bare Ru(0001), surface Ru atom (bonded to 9 Ru, and to O of the adsorbate; level with the adsorbate-free surface's top heavy atom) beside intact adsorbed EtOH, coverage 0.99 per nm²; r2SCAN ΔSCF on r2SCAN+rVV10 geometries; binding energy E$_b$ of the ruthenium 3d5/2 level with respect to the Fermi energy after calibration to one experimental line 279.83 eV; XPS chemical shift of Ru 3d5/2 from the substrate component -0.17 eV; Ru 3d5/2 core-level shift excluding final-state screening, relative to the same line of the substrate -0.12 eV; final-state term of ΔE$_B$(Ru 3d5/2) relative to the substrate peak -0.05 eV
clean RuAl(110), surface Ru atom (bonded to 6 Al and 4 Ru, and to N of the adsorbate; 0.2 Å above the adsorbate-free surface's top heavy atom) beside intact adsorbed N2O, adsorption density 1.00 nm⁻²; PBEsol ΔSCF on r2SCAN+rVV10 geometries (remark: its lab check passed, but had no case like this; its calibration, in a metal, may not carry over; at best metastable, as a reacted form is lower); binding energy E$_b$ of the ruthenium 3d5/2 level with respect to the Fermi energy after calibration to one experimental line 279.40 eV